| formula | system | theory | remark | Bader charge of the reacting Al atom at the transition state [e] | Bader charge of the reacting O atom at the transition state [e] | Bader charge of the reacting Mo atom at the transition state [e] | Bader charge of the reacting Cl atom at the transition state [e] |
|---|---|---|---|---|---|---|---|
| a-Al2O3 (7.2 OH/nm²) | reaction [C2F3O2]* + MoO2Cl2 → Cl* + [C2F3O2]MoO2Cl* at a full inhibitor layer of CF3COOH (bound by CF3COOH + OH* → C2O2F3* + H2O; 3.6 per nm²), less one molecule per cell,, cell footprint 1.11 nm² | r²SCAN+rVV10 | one patch of a glass that a learned potential made; the slab has a lower form | 2.58 | -1.29 | 2.59 | -0.71 |